We ran r²SCAN on HSE06 geometries on a Hg-for-Ga substitution in GaN (charge 0, spin 1/2, about Cs symmetry, nucleus: Ga with 4 N at 1.94 to 1.95 Å, 1.95 Å from the atom with the most spin) (remark: the isotropic part lacks core polarization; in a test radical the isotropic part was over 25% off the all-electron value) and found that its ⁶⁹Ga isotropic hyperfine coupling is -75.4 MHz and its ⁶⁹Ga anisotropic hyperfine parameter b (A∥ = a + 2b) is 1.91 MHz.